Simulation summary

* SiO$_2$(101) (α-cristobalite, OSiMe3: 2.4 nm⁻², OH: 2.4 nm⁻²), C atom (in a molecule with no bond to the surface; bonded to 3 H and C; 2.2 Å above the adsorbate-free surface's top heavy atom) of intact adsorbed Hf(MeCp)2Me(OMe), coverage 0.61 per nm²: r²SCAN ΔSCF on r²SCAN+rVV10 geometries (remark: not checked against measurements; one of several forms of this termination) core-level C 1s binding-energy shift (relative to C bonded to 3 H and C in gaseous Hf(MeCp)2Me(OMe)) -0.77 eV, initial-state part of the C 1s shift (relative to C bonded to 3 H and C in gaseous Hf(MeCp)2Me(OMe)) -0.11 eV, final-state (screening) part of the C 1s shift (relative to C bonded to 3 H and C in gaseous Hf(MeCp)2Me(OMe)) -0.66 eV
* m-HfO$_2$, complex of Sr on the Hf site and Ti on the Hf site, charge -1, spin 1/2, about C1 symmetry, nucleus: Hf with 7 O at 1.98 to 2.31 Å, 2.2 Å from the atom with the most spin: HSE06 hybrid DFT (remark: this charge is never the stable one; the isotropic part lacks core polarization) isotropic hyperfine coupling constant of ¹⁷⁷Hf -19.9 MHz, ¹⁷⁷Hf anisotropic hyperfine parameter b (A∥ = a + 2b) 0.66 MHz